We ran r2SCAN+rVV10 on HfO2:Sr (Pca2₁, 3.12% cation-site substitution, 1.56% of O sites vacant for charge balance) (ε = -3% (biaxial), (001) film, Hf31SrO63 SQS supercell, uniform P reversal, oxygen moving across the cation planes via a Pbcm structure) and found that its volume per cation at the transition state is 32.03 Å^3 and its theoretical bandgap (at the transition state) is 3.9 eV.
When tetragonal (P42/nmc) Hf0.5Zr0.5O2 with In on 12.5% of the cation sites and Ta on 12.5% of the cation sites (stress-free, one quasi-random Hf12Zr12In4Ta4O64 cell) is calculated with r2SCAN+rVV10, the volume/cation is 33.60 Å^3.
We ran r2SCAN+rVV10 on t-ZrO2:Y (P42/nmc) with 6.25% Y on the cation sublattice and 1.56% charge-compensating V_O on the O sublattice (ε_xx = ε_yy = -1% referred to the polar phase's (111) plane, this phase's own lowest-energy orientation, one SQS realization, Zr30Y2O63) and found that its volume/cation is 33.54 Å^3 and its mean of the two in-plane normal stresses (positive in tension) is -1.6 GPa.
We ran r2SCAN+rVV10 on Al-doped wurtzite Ga0.75Sc0.25N with Al on 33.3% of cation sites (unstressed, disorder represented by a single Ga20Al16Sc12N48 quasirandom cell) and found that its volume/cation is 23.31 Å^3, its axial ratio c/a is 1.574 and its ⟨u⟩ is 0.3866.